Computed values

formula	symmetry	case	functional	remark	ΔH_f [eV atom⁻¹]
PbBi2Po4	R-3m	sheet, 1 layer	DFT-LDA	-	-0.09
tetragonal Bi2 Co1 Ti4	I4/mcm, No. 140	-	GGA-PBEsol	-	-0.38
triclinic Ba1 Cu2 Sb2 Se6	P1̄, No. 2	-	r²SCAN	-	-0.55
tetragonal ordered Hg₀.₅Mg₀.₂₅Zn₀.₂₅Se	I4̄, No. 82	-	PET-OMat-S (machine-learned potential)	-	-0.58
orthorhombic Ag4 Mg1 Ni3 Pd1	Imm2, No. 44	-	GGA-PBEsol	-	0.03
tetragonal Co2 Eu1 P2	I4/mmm, No. 139	-	optPBE-vdW	doubtful: it includes the strain energy of another functional's geometry	-0.88
Lu4AlGa3C4	Cm	-	HSE	-	-0.46
monoclinic Ca1 Mo2 O6	C2/m, No. 12	-	BLYP	doubtful: it includes the strain energy of another functional's geometry	-2.42
monoclinic Cu1 Pt1 Zn3	C2/c, No. 15	-	PET-OMat-S (machine-learned potential)	-	-0.30
orthorhombic Br2 Ca1 Cl1 In1	Cmcm, No. 63	-	SOGGA	doubtful: it includes the strain energy of another functional's geometry	-1.60
BaSrRh2Co2Sn4	Imma	-	BEEF-vdW	doubtful: it includes the strain energy of another functional's geometry	-0.36
orthorhombic ordered Ba₀.₂₅Sr₀.₅Ca₀.₂₅S	Cmmm, No. 65	-	DFT-LDA	doubtful: it includes the strain energy of another functional's geometry	-2.27
rhombohedral Bi2 Ca1 Li2 Na2	R3̄m, No. 166	-	r²SCAN	-	-0.71
trigonal At1 Co1 O6 Ra1	P312, No. 149	-	GGA-PBEsol	-	-1.22
tetragonal Ta1 Ti1	P4/nmm, No. 129	-	GGA-PBEsol	-	0.07
tetragonal Al2 Te5	I4/m, No. 87	-	HSE	-	-0.41